Simulation summary

| Crystal | Space group | Functional | Enthalpy of mixing ΔH_mix from the R3m end members HgZn2S2Se and HgMg2S2Se [meV atom⁻¹] |
|---|---|---|---|
| monoclinic HgMgZnS2Se | Pm, #6 | vdW-DF3-opt1 | 6.468 |